1. Hf3Ni2Si3 (Cmcm, no. 63), r2SCAN structure, axes a < b < c: LAK ρλ along the a axis at constant λ 27.1 ×10⁻¹⁶ Ω m², product of bulk resistivity and electron mean free path for current along b, with constant mean free path 15.7 ×10⁻¹⁶ Ω m², resistivity–mean free path product for transport along c, constant-λ approximation 15.9 ×10⁻¹⁶ Ω m², resistivity × mean free path (constant MFP, based on direction-averaged conductivity) 18.4 ×10⁻¹⁶ Ω m²
2. single Rh adatom at an W-substituted A-type step of Rh(111), with every second edge atom replaced by W: transition-state theory on RPBE with PBEsol's prefactor (remark: the same calculation in r2SCAN+rVV10 missed its lab check on barriers; the added element's arrangement is assumed) k_terrace per path for hopping (T = 25 °C) 2.1e+08 s⁻¹, k_terrace per path for hopping (T = 100 °C) 1.3e+09 s⁻¹, k_terrace per path for hopping (T = 250 °C) 1.1e+10 s⁻¹, k_terrace per path for hopping (T = 400 °C) 3.7e+10 s⁻¹
3. low-density amorphous InGaZnO4 (5.24 g/cm³), In atom (bonded to 5 O; 3.72 Å from the defect) at an O vacancy holding two H (charge 0; as two H on metals; the missing O was bonded to 2 Ga and 1 Zn; nearest metals Ga at 1.7 Å, Ga at 1.9 Å, Zn at 3.4 Å, In at 3.9 Å and Ga at 4.1 Å): r2SCAN meta-GGA (remark: not checked against measurements; a learned potential made the glass; with the core hole its sign may differ) initial-state indium 1s core-electron binding energy minus its mean value in the film without defects -0.25 eV, change in the atom's initial-state In 1s binding energy on introducing the defect 0.10 eV
4. Ruddlesden-Popper Sr5Ti4O13, stress-free, space group Ccce: r2SCAN+rVV10 (remark: not checked against measurements) mean bond distance around Sr 2.712 Å, smallest nearest-neighbor distance around Sr 2.474 Å, CN_eff(Sr) 10.6, largest Sr displacement magnitude u_max from ideal positions 0.02 Å, mean bond distance around Ti 1.951 Å, smallest nearest-neighbor distance around Ti 1.945 Å
5. amorphous indium gallium zinc oxide with an atomic ratio of In:Ga:Zn = 10:1:1, O atom (bonded to 3 In; 2.76 Å from the defect) at interstitial H (charge -1; as a hydroxyl; nearest metals In at 2.4 Å, In at 2.5 Å, In at 2.6 Å, In at 2.7 Å and In at 2.9 Å): HSE06 on r2SCAN geometries (remark: such values missed their lab check; a learned potential made the glass; the structure isn't a minimum in HSE06; it may ionize in a larger cell; metals trap two of the electrons, and in HSE06 such forms are almost never as stable as charge +1; includes a lasting rearrangement of the glass) ¹⁷O quadrupolar coupling constant C_Q 6.04 MHz
6. gas-phase reaction CH3CH2SH + Si(OH)3(Si(OH)3) → SiH(OH)3 + Si(OH)3(SCH2CH3), second reactant: a molecular model of an oxygen vacancy, which is an Si-Si bond; surface modeled: silica: CCSD(T)//ωB97X-D3(BJ) (remark: not checked against measurements) enthalpy of reaction at 298 K -82.6 kJ mol⁻¹
7. Ti at an Ta site in a-Ta4N, mean over sites: r2SCAN meta-GGA (remark: a learned potential made the glass) Bader charge of Ti 1.12 e, Bader volume of Ti 10.9 Å^3, magnetic moment per Ti atom 0.0 Bohr magnetons, nearest-neighbour distance from Ti 2.06 Å
8. otherwise H-passivated Si(001)-2×1 surface, reaction SiH2Cl* + H* → SiH2* + HCl(g) (elimination from an adsorbed fragment; the group's Cl leaves with the other site's H, and its Si atom bonds to that site) at neighbouring atoms of two dimers in one row (Si-SiH2Cl and Si-H), 2.36 nm² cell: transition-state theory on RPBE//r2SCAN+rVV10 (remark: not checked against measurements) log10(k/s⁻¹) from the start of the reaction path at 400 °C -6.2, log10(k/s⁻¹) from the start of the reaction path at 600 °C -1.7, log10(k/s⁻¹) from the start of the reaction path at 800 °C 1.1, log10(k/s⁻¹) from the start of the reaction path at 1000 °C 3.1